Q: What does DFT (r2SCAN) give for Ag3InSn4Sr2 (space group P-4m2, No. 115)?
A: The electronic density of states N(E_F) with SO coupling is 0.24 per eV per atom.

Task: estimate the DFT (r2SCAN) result for Ag3Ca2InZn4 (space group P-4m2, No. 115).
Answer: absorption cross section per unit volume of a small sphere in water from 400 to 700 nm 28 μm²/μm³ and absorption cross section per unit volume of a small sphere in water from 700 to 1350 nm 2.5 μm²/μm³

Q: What does r2SCAN+rVV10 give for C4H8Br2CdN8 (space group P2_1/c, No. 14)?
A: The Cd 4d orbital occupancy per atom is 10, the centroid of the occupied Cd 4d PDOS (E_VBM = 0) is -6.85 eV, the C 2p orbital occupancy per atom is 2.0, the centroid of the occupied C 2p PDOS (E_VBM = 0) is -5.66 eV, the N 2p orbital occupancy per atom is 4.0 and the centroid of the occupied N 2p PDOS (E_VBM = 0) is -4.54 eV.

Task: estimate the DFT (r2SCAN) result for Au6Bi2Sr (space group Immm, No. 71).
Answer: mean Bader basin volume V_Bader of Sr 18.9 Å3, mean Bader basin volume V_Bader of Au 25.0 Å3 and mean Bader basin volume V_Bader of Bi 24.1 Å3

Q: What does r2SCAN+rVV10 give for AuBi8Pt3 (space group R-3, No. 148)?
A: The product of resistivity and electron mean free path along the least favourable axis is 23.9 ×10⁻¹⁶ Ω m².

Task: estimate the DFT (r2SCAN) result for Ge3La3Ni (space group C2/m, No. 12).
Answer: La 5d PDOS at E_F (states/eV/La atom) 0.62, La 4f PDOS at E_F (states/eV/La atom) 0.063, Ni 3d PDOS at E_F (states/eV/Ni atom) 0.50, Ge 4s PDOS at E_F (states/eV/Ge atom) 0.014 and Ge 4p PDOS at E_F (states/eV/Ge atom) 0.23

Task: estimate the DFT (r2SCAN) result for CrO6OsSr (space group P312, No. 149).
Answer: electron density-of-states effective mass 2.9 m_0, N_c at 300 K 1.2e+20 cm⁻³, energy distance to the next-lowest conduction band with the same spin orientation 0.00 eV, effective hole mass 1.2 m_0, density-of-states mass m_d* for holes 3.2 m_0 and effective valence band density of states (300 K) 1.5e+20 cm⁻³

Task: estimate the DFT (r2SCAN) result for MgNbNi4 (space group F-43m, No. 216).
Answer: magnetic moment per atom 0.1 μB/atom

Q: What does DFT (r2SCAN) give for GaLi4O6Rh (space group C2, No. 5)?
A: The mean Bader basin volume V_Bader of Li is 2.9 Å3, the mean Bader basin volume V_Bader of Ga is 6.8 Å3, the mean Bader basin volume V_Bader of Rh is 10.0 Å3 and the mean Bader basin volume V_Bader of O is 12.8 Å3.

Task: estimate the r2SCAN+rVV10 result for Ce2Cs3NpTe6 (space group C2/m, No. 12).
Answer: formation energy per atom -1.6 eV per atom

Q: What does DFT (r2SCAN) give for Cr3NPt (space group P-4m2, No. 115)?
A: The magnetic moment per atom is 0.0 μB/atom.

Q: What does DFT (r2SCAN) give for AuGaLa2 (space group Amm2, No. 38)?
A: The unscreened Drude plasma energy is 2.91 eV, the smallest principal Drude plasma energy ħω_p is 2.26 eV, the lowest bulk plasmon energy is 12.20 eV, the localized surface plasmon resonance quality factor −ε_1/ε_2 at 633 nm is 0.25, the solar absorptance α_s (opaque) is 41 % and the visible transmittance T_vis at a film thickness of 10 nm is 30 %.

Q: What does DFT (r2SCAN) give for CoMgNiSn (space group F-43m, No. 216)?
A: The reflectivity at 450 nm is 47 %, the reflectivity at 550 nm is 43 %, the reflectivity at 633 nm is 48 % and the reflectivity at 650 nm is 49 %.

Task: estimate the DFT (r2SCAN) result for AlSn2Y (space group P4/mmm, No. 123).
Answer: reflectivity at 450 nm 68 %, reflectivity at 550 nm 70 %, reflectivity at 633 nm 72 % and reflectivity at 650 nm 72 %

Task: estimate the DFT (r2SCAN) result for AgNa3Pu2S6 (space group C2/m, No. 12).
Answer: electron effective mass at 10° from the a axis 5.4 m_0, electron effective mass along b 19 m_0 and electron m* at 10° relative to the a–b plane normal 29 m_0

Q: What does DFT (r2SCAN) give for K3Zn2IrO6 (space group C2/m)?
A: The abs(m_spin) on Ir (SOC) is 0.74 μB.